According to HSE12, Ba2HgAsBi (100) (Cmc21, #36) (9.5 Å film) has an electron affinity χ of 2.80 eV.
According to PET-OMat-S (machine-learned potential), Al2InZn2 (I4/mmm, #139) has a bulk modulus of 55 GPa.
At the DFT (r2SCAN) level, Zn substituting for In in InPS2Se2 (P1) (1 in 6) shows a cell parameter a of 5.844 Å, a lattice constant b of 5.842 Å, a c of 6.129 Å, a mean dopant-site bond length (CN = 4) of 2.416 Å and an atomic volume change ΔΩ/Ω0 of -1.869 %.
According to DFT-PBEsol, neutral copper on the platinum site (Cu_Pt) (4-fold site) in CuPt3Ba2Ge4 (P-4m2, #115) (30-atom cell, from the pure elements) has a defect formation enthalpy ΔHf of 1.00 eV.
At the PBEsol+DMFT level, TaVCSi (P-3m1, #164) shows a largest paramagnetic-state d-shell local moment at long times of 0.126 Bohr magnetons and a max. instantaneous d moment of 1.771 Bohr magnetons.
According to hybrid DFT (HSE06), a neutral sulfur vacancy (V_S) (next to 4 Zn) in Zn5MgS3Se3 (Cm, #8) (36-atom cell) has a calculated largest energy gap near the Fermi level of 2.516 eV and a calculated electronic gap between occupied and empty levels of 2.516 eV.
At the DFT (r2SCAN) level, Ti6ZrSb6 (10-11) (P6/mmm, #191) (4.3 Å film) shows a mean nearest-neighbour (NN) spacing of 2.790 Å, a z_max − z_min of the slab's atomic positions of 4.069 Å and a min. internuclear distance of 2.767 Å.
At the DFT-PBEsol level, PtCoFe (11-20) (P-6m2, #187) (10.2 Å film) shows a workfunction of 5.02 eV.
According to hybrid DFT (HSE06), Sn substituting for In (site 3 of 3) in In2GaN3 (P-4m2) (1 in 16) has a calculated largest energy gap near the Fermi level of 0.800 eV and a calculated electronic gap between occupied and empty levels of 0.000 eV.
At the DFT-PBEsol level, a (010) thin film of AlNi5 (about 11 Å thick ({110} on the underlying cubic axes)) shows a cell parameter a of 3.524 Å, a lattice constant b of 4.931 Å, a mean nearest-neighbour (NN) spacing of 2.415 Å and an out-of-plane distance between the outermost atoms of 9.711 Å.
At the r²SCAN+rVV10 level, Pb2Pd6Sc (P-62m, #189) shows an average DOS within approximately ±0.4 eV of the Fermi level of 0.306 states/eV per atom.
According to PET-MAD-S 1.6 (machine-learned potential), the (110) surface of Cs3BAs2 (C2/c) (20.2 Å film) has a surface energy per unit area of 0.20 J/m^2.